{"formula": "Hf2AlSi2", "sg": "Immm", "xc": "MACE-MPA-0 (machine-learned potential)", "mean atomic volume [Å^3/atom]": 16.5}
{"formula": "BiCu2LaO2Se2", "sg": "No. 99", "case": "(100) biaxial strain, ε = +1.5%", "xc": "DFT (LDA)", "theoretical bandgap energy [eV]": 0.00}
{"formula": "β-Si3N4", "case": "ε_biax = +1.5% in the (0001) plane, all other strains zero", "xc": "DFT-r2SCAN", "E_strain [meV per atom]": 9.034, "average in-plane normal stress (+ tensile, − compressive) [GPa]": 9.027}
{"formula": "TiN", "sg": "No. 194", "case": "relaxed from the NiAs structure type", "xc": "HSEsol", "remark": "doubtful: it includes the strain energy of another functional's geometry", "total energy with respect to the NaCl-type structure [meV per atom]": 231.3}
{"formula": "CrMgCa2O6", "sg": "No. 87", "xc": "DFT-r2SCAN", "mean atomic volume [Å^3/atom]": 10.7}
{"formula": "Ti2SSe3", "sg": "No. 6", "xc": "PBEsol+DMFT", "theoretical bandgap energy [eV]": 0.00}
{"formula": "AlGa3P4", "sg": "No. 115", "xc": "PET-OMat-S (machine-learned potential)", "mean phonon thermal conductivity κ_ph at a temperature of 300 K [W/(m·K)]": 43.01, "κ_lat ⊥ c at room temperature [W/(m·K)]": 46.55, "c-axis lattice thermal conductivity at room temperature [W/(m·K)]": 35.91, "average κ_L at room temperature (isotopically pure) [W/(m·K)]": 44.44}
{"formula": "AlZnCuNi", "sg": "No. 99", "case": "lattice parameters set to PdCuZnAl values", "xc": "DFT-PBEsol", "ab-plane electron-phonon resistivity at room temperature [micro-ohm cm]": 9.016, "phonon-limited electrical resistivity ρ_c at room temperature [micro-ohm cm]": 10.32, "electron-phonon mass enhancement parameter λ": 0.409, "mean free path of electrons at room temperature [nm]": 10.28}
{"formula": "Sn2NbZrSb2", "sg": "No. 99", "xc": "rev-vdW-DF2", "DOS within ~0.2 eV of E_F [states/eV per atom]": 0.336}
{"formula": "Ge2Sn4Se5Te", "sg": "No. 156", "case": "(11-20) biaxial strain, ε = -1.5%", "xc": "DFT-PBEsol", "mean atomic volume [Å^3/atom]": 25.0}
{"formula": "Fe3Ge", "sg": "No. 221", "measured": "a = 3.66 Å (cubic L1_2 (ε1))", "xc": "DFT-PBEsol", "lattice parameter a [Å]": 3.583, "density [g cm⁻³]": 8.671, "mean distance to the closest neighbouring atom [Å]": 2.533, "average distance between Fe and its 12 nearest neighbours [Å]": 2.533}
{"formula": "NbO2F", "sg": "No. 9", "xc": "optB88-vdW", "highest Γ-point phonon frequency of the simulation cell [cm^-1]": 940.6}
{"formula": "InCdRbBr6", "sg": "No. 149", "xc": "DFT-PBEsol", "K_0 [GPa]": 14}
{"formula": "CoRuZrSc", "sg": "No. 216", "xc": "DFT (LDA)", "DOS within ~0.2 eV of E_F [states/eV per atom]": 0.498, "mean magnitude of the group velocity on the Fermi surface [10⁵ m/s]": 3.626, "shear modulus (VRH average) [GPa]": 68.83, "VRH Young's modulus [GPa]": 182.8, "C11 [GPa]": 283.7, "C12 [GPa]": 123.2}
{"formula": "PbRhHfLi", "sg": "No. 216", "xc": "DFT-PBEsol", "remark": "doubtful", "conduction-band effective mass [mₑ]": 2.33}
{"formula": "WZ InP", "case": "+3% shear, axes [11-20] and [0001]", "xc": "DFT-PBEsol", "E_strain [meV per atom]": 1.888, "shear stress τ [GPa]": 0.799}
{"formula": "ScLuTe", "sg": "No. 129", "xc": "MACE-MPA-0 (machine-learned potential)", "mean atomic volume [Å^3/atom]": 24.2}
{"formula": "MoIr2Cu", "sg": "I4/mmm", "xc": "DFT-PBEsol", "density [g cm⁻³]": 16.45, "mean distance to the closest neighbouring atom [Å]": 2.670, "lattice parameter a [Å]": 3.855, "c-axis lattice parameter [Å]": 7.389, "average distance from the Ir site to its 12 nearest neighbors [Å]": 2.688}
{"formula": "ZrP2O6F2", "sg": "P-3m1", "case": "+3% biaxial strain in the (0001) plane", "xc": "rVV10", "mean atomic volume [Å^3/atom]": 13.7}
{"formula": "Pb4SSeTe2", "sg": "No. 160", "xc": "DFT-PBEsol", "mean atomic volume [Å^3/atom]": 30.1}
{"formula": "VWTa2C4", "sg": "No. 38", "xc": "optB88-vdW", "theoretical bandgap energy [eV]": 0.00}
{"formula": "Ga4SeSTe4", "sg": "P1", "xc": "vdW-DF-cx", "conduction-band effective mass [mₑ]": 0.24}
{"formula": "SiGeC2", "sg": "No. 115", "xc": "DFT-r2SCAN", "shear modulus (VRH average) [GPa]": 180.4, "VRH Young's modulus [GPa]": 420.2, "highest Γ-point phonon frequency of the simulation cell [cm^-1]": 807.0, "E_mix (ref. SiC and GeC, both F-43m) [meV per atom]": 7.457, "Poisson's ratio (Voigt–Reuss–Hill average)": 0.164, "longitudinal acoustic velocity (polycrystalline average) [km s⁻¹]": 9.814}
{"formula": "ZrInSb2", "sg": "Amm2", "xc": "DFT-PBEsol", "remark": "without LO-TO splitting", "highest-frequency Γ mode without LO–TO splitting [cm^-1]": 190}
{"formula": "CuMoNbTi", "sg": "No. 216", "case": "(001) biaxial strain, ε = +0.5%", "xc": "DFT-PBEsol", "DOS within ~0.2 eV of E_F [states/eV per atom]": 0.995, "mean magnitude of the group velocity on the Fermi surface [10⁵ m/s]": 3.391, "E_strain [meV per atom]": 0.335, "average in-plane normal stress (+ tensile, − compressive) [GPa]": 0.761}
{"formula": "NbFeIrNi", "sg": "P2/m", "xc": "SevenNet-l3i5 (machine-learned potential)", "highest Γ-point phonon frequency of the simulation cell [cm^-1]": 238.0}
{"formula": "SnCdAg2Se4", "sg": "No. 121", "case": "(110) biaxial strain, ε = +3%", "xc": "DFT-PBEsol", "remark": "without LO-TO splitting", "highest-frequency Γ mode without LO–TO splitting [cm^-1]": 215}
{"formula": "PtTa", "sg": "No. 51", "xc": "optB86b-vdW", "mean magnitude of the group velocity on the Fermi surface [10⁵ m/s]": 3.873}
{"formula": "In2GaB2As5", "sg": "No. 8", "xc": "N12", "formation energy per atom [eV atom⁻¹]": 0.07}
{"formula": "NiPt", "sg": "No. 166", "case": "(11-20) biaxial strain, ε = +1%", "xc": "DFT-r2SCAN", "lowest Γ-point phonon frequency excluding acoustic modes (imaginary reported as negative) [cm^-1]": 123.8}
{"formula": "K2RbH2F", "sg": "No. 139", "case": "(001) biaxial strain, ε = -0.75%", "xc": "LAK", "E_strain [meV per atom]": 0.650, "average in-plane normal stress (+ tensile, − compressive) [GPa]": -0.457}
{"formula": "In3LiAs2Te2", "sg": "No. 115", "xc": "DFT-PBEsol", "hole effective mass (harmonic mean over directions) [mₑ]": 0.124, "shear modulus (VRH average) [GPa]": 15.49, "VRH Young's modulus [GPa]": 40.85, "C11 [GPa]": 72.74, "C12 [GPa]": 16.85}